{"compound": "ordered PtGe0.5Si0.5", "space_group": "Pmc2_1, No. 26", "method": "WC", "electronic density of states near the Fermi level (within about 0.2 eV) [states/eV per atom]": 0.231}